According to PBEsol ΔSCF on r2SCAN geometries, Mg on In's site next to a vacancy of P in zinc-blende InP (F-43m) (charge +2, atom: Mg with 3 P at 2.44 Å, part of the defect) (remark: such values missed their lab check, which had only other elements; one k-point can split like atoms by about 0.3 eV; the frozen core may make Mg's shifts 10 to 20% too large) has a Mg 2p core-level shift with respect to Mg_In in the -1 charge state of 1.28 eV.

According to HSE06 ΔSCF on r2SCAN geometries, the Mg–C complex (MgZr–CO) in monoclinic zirconium dioxide (P2_1/c) (charge -2, on the O site with 3 Zr at 2.05 to 2.16 Å, atom: Mg with 6 O at 2.03 to 2.32 Å, part of the defect) (remark: such values missed their lab check, which had only other elements; the frozen core may make Mg's shifts 10 to 20% too large) has a Mg 2p core-level shift with respect to Mg_Zr in the -2 charge state of 0.13 eV.